DFT results

Task: estimate the r2SCAN meta-GGA result for cleavage along a (111) plane doped with Ti at Co sites in cubic cobalt disilicide (No. 225) (CaF2-type structure, Ti areal density 2.05 nm⁻² or 1 per 4 in-plane primitive cells, neutral supercell, cut between layers spaced 1.53 Å, Si outermost on both faces) (remark: not checked against measurements).
Answer: segregation energy per Ti atom from the bulk to the relaxed fracture surface (negative for an embrittler) -1.21 eV, relative change in relaxed W_sep vs. the pure crystal -11.8 % and relaxed work of separation W_sep (both surfaces combined) 2.96 J m-2